Simulation summary

When the etch step (*O)3SiCl + HF(g) + H2O(g) → (*O)3SiF + HCl(g) + H2O(g) (HF replacing Cl, with H2O as the proton's relay) on hydroxylated α-cristobalite SiO2(101) (4.9 OH/nm², single silanols) (1.63 nm² cell) is calculated with HSE06-D3(BJ)//r²SCAN+rVV10 with a CCSD(T) cluster correction (remark: r2SCAN+rVV10 missed its lab check on barriers), the ΔE‡ relative to the adsorbed reactants is 1.22 eV, the TS energy relative to isolated reactants is 0.09 eV and the max(E_later − E_earlier) over all pairs of states on the reaction pathway, desorption included is 1.22 eV.

We ran HSE06-D3(BJ)//r²SCAN+rVV10 on the etch step CF4(g) → CF3 (on 1 Si) + F (on 1 Si) (CF4 breaking its C-F bond) on bare Si(100), with buckled dimers (p(2×2)) (1.18 nm² cell) (remark: not checked against measurements; a lower path may exist) and found that its intrinsic barrier from the adsorbed state is 1.48 eV, its transition state energy with respect to the separated reactants is 1.32 eV, its activation barrier in the reverse direction is 4.11 eV and its effective activation energy Ea,eff (largest uphill climb from any state to a later one) is 1.48 eV.